Simulation summary

## non-crystalline In–Ga–Zn oxide with [In]:[Ga]:[Zn] = 1:3:2, Zn atom (bonded to 5 O; 3.30 Å from the defect) at an O vacancy (charge +2; the missing O was bonded to 2 Ga and 1 Zn; nearest metals Ga at 1.9 Å, Zn at 2.1 Å, Ga at 2.6 Å, Ga at 3.2 Å and Zn at 3.3 Å)
HSE06 on r2SCAN geometries results
remark: such values missed their lab check; a learned potential made the glass; the sign means little, as η is near 1
⁶⁷Zn NQCC (C_Q): -11.3 MHz

## Q³ α-cristobalite SiO2(101) surface (4.9 SiOH nm⁻²), band of the C-C stretch of CH bonded to two C and Hf (the lower in wavenumber of 2 such; 2 modes per cell) at the reacting site before the step O-Hf(C5H5)2Cl* + H2O → O-Hf(C5H5)2(OH)* + HCl (earlier: HfCp2Cl2 binds at O-H and loses Cl as HCl), 1.6 nm² surface cell
DFT-PBEsol results
remark: not checked against measurements; rough, from few k-points
IIR per cell (in-plane, x + y): 1.8 km/mol

## hexagonal La2O3 (P-3m1), Co on La's site, charge +3, spin 5/2, about Cs symmetry, nucleus: O with 1 Co at 1.83 Å and 3 La at 2.40 to 2.44 Å, 1.83 Å from the atom with the most spin
r2SCAN on HSE06 geometries results
remark: a lower, rearranged state exists
¹⁷O nuclear quadrupole coupling e²Qq/h: -3.04 MHz
Voronoi spin population of the atom: 0.350 electrons

## reaction Hf(CH3O)(MeCp)2(NH3)* → Hf(CH3O)(MeCp)2(NH2)* + H* on Hf/N-terminated HfN(100)
r2SCAN+rVV10//rev-vdW-DF2 results
remark: this method puts whole depositions too far uphill
surface reaction energy ΔE, each adsorbate in its own cell: -1.97 eV

## monoclinic zirconium oxide (P21/c), Nb–Y defect pair (Nb_Zr–Y_Zr), most stable configuration of each charge state
DFT-HSE06 results
remark: the supercell may bias an open shell's anisotropy; not checked against measurements
P_min (q = -1, EF at VBM), lowest principal value of the elastic dipole tensor Pij (P > 0 for expansion): 2.1 eV
intermediate principal value of the elastic dipole tensor (positive = expansive) for charge state -1, Fermi level at the VBM: 5.0 eV
P1 in the -1 charge state for EF = Ev (elastic dipole principal values ordered P1 ≥ P2 ≥ P3, positive for dilatation of the crystal): 8.2 eV

## amorphous-phase Ga2O3, O atom (bonded to 3 Ga; 3.37 Å from the defect) at interstitial H (charge -1; as H on metal; nearest metals Ga at 1.6 Å, Ga at 2.3 Å, Ga at 3.0 Å, Ga at 3.1 Å and Ga at 3.2 Å)
DFT-r2SCAN results
remark: such values missed their lab check; a learned potential made the glass; usually not the lowest form at this charge
¹⁷O quadrupole coupling C_Q (eQV_zz/h): 4.18 MHz
quadrupolar asymmetry parameter ηQ: 0.87

## amorphous ternary oxide containing indium and zinc in a mole ratio of 2 to 1, In atom (bonded to 5 O; to 6 O without the defect; 2.77 Å from the defect) at an O vacancy (charge +2; the missing O was bonded to 4 In and 1 Zn; nearest metals Zn at 2.3 Å, In at 2.4 Å, In at 2.4 Å, In at 2.5 Å and In at 2.8 Å)
LAK on r2SCAN geometries results
remark: such values missed their lab check, which had only other elements; a learned potential made the glass; includes a lasting rearrangement of the glass
¹¹⁵In quadrupolar coupling constant C_Q: 257 MHz

## fully strained AlAs on (001) GaAs, Ga atom (bonded to 4 As at 2.46 Å; 2.1 Å into the GaAs from the interface) in a stack
r2SCAN ΔSCF on HSE06 geometries results
remark: atoms' shifts narrowly missed their lab check; one small model of the interface
Ga 2p CLS vs. mean BE inside GaAs: 0.06 eV